Simulation summary

[r2SCAN meta-GGA] Ca2ZnAs2 [Cmc21, No. 36], at 300 K: frequency below which heat is carried (50%) = 51 cm-1, frequency below which heat is carried (90%) = 143 cm-1
[r2SCAN meta-GGA] CrSi2 [Fddd], at 300 K: frequency below which heat is carried (50%) = 181 cm-1, frequency below which heat is carried (90%) = 338 cm-1
[r2SCAN+rVV10] BaLu2Te4 [Pnma, No. 62], at 300 K: frequency below which heat is carried (50%) = 32 cm-1, frequency below which heat is carried (90%) = 79 cm-1
[r2SCAN meta-GGA] MnIn2AlS6 [C2/c, No. 15], at 300 K: frequency below which heat is carried (50%) = 30 cm-1, frequency below which heat is carried (90%) = 78 cm-1
[r2SCAN+rVV10] KYS2 [R-3m], at 600 K: frequency below which heat is carried (50%) = 78 cm-1, frequency below which heat is carried (90%) = 153 cm-1
[r2SCAN meta-GGA] Ca2LaTaN4 [Pmn21, No. 31], at 300 K: frequency below which heat is carried (50%) = 49 cm-1, frequency below which heat is carried (90%) = 145 cm-1
[r2SCAN meta-GGA] Cs2NaTlF6 [Fm-3m, No. 225], at 300 K: frequency below which heat is carried (50%) = 36 cm-1, frequency below which heat is carried (90%) = 112 cm-1
[r2SCAN meta-GGA] Na2Si2S5 [Cmcm, No. 63], at 300 K: frequency below which heat is carried (50%) = 29 cm-1, frequency below which heat is carried (90%) = 131 cm-1
[r2SCAN meta-GGA] LaBiSnO6 [P-31c, No. 163], at 300 K: frequency below which heat is carried (50%) = 53 cm-1, frequency below which heat is carried (90%) = 176 cm-1
[r2SCAN meta-GGA] Pt2Al [Pnma, No. 62], at 300 K: frequency below which heat is carried (50%) = 50 cm-1, frequency below which heat is carried (90%) = 122 cm-1
[r2SCAN+rVV10] CsRbCa2Bi2 [P4mm, No. 99], at 600 K: frequency below which heat is carried (50%) = 29 cm-1, frequency below which heat is carried (90%) = 171 cm-1
[r2SCAN meta-GGA] ordered chalcopyrite ZnSnP2, at 300 K: frequency below which heat is carried (50%) = 52 cm-1, frequency below which heat is carried (90%) = 102 cm-1
[r2SCAN meta-GGA] AgCuGeSe3 [Cc, No. 9], at 300 K: frequency below which heat is carried (50%) = 23 cm-1, frequency below which heat is carried (90%) = 77 cm-1
[r2SCAN+U] CrIrF6 [R-3, No. 148], at 600 K: frequency below which heat is carried (50%) = 66 cm-1, frequency below which heat is carried (90%) = 166 cm-1
[r2SCAN meta-GGA] M'-LuTaO4 [P2/c, No. 13], at 600 K: frequency below which heat is carried (50%) = 74 cm-1, frequency below which heat is carried (90%) = 480 cm-1
[r2SCAN+rVV10] BiGaTe [Pm], at 600 K: frequency below which heat is carried (50%) = 27 cm-1, frequency below which heat is carried (90%) = 73 cm-1